Simulation summary

clean (110) surface of molybdenum, MoO2Cl2 adsorbed on a full inhibitor layer of acetylacetone (enol) (bound by Hacac → C5H7O2* + ½ H2; 3.3 per nm²), less one molecule per cell,, cell footprint 1.54 nm² | r2SCAN+rVV10 | shortest distance from the molecule's O to the surface's Mo 2.06 Å | height of the precursor's Mo above the undisturbed layer's top heavy atom -0.7 Å | net Bader charge of the adsorbed molecule -1.47 e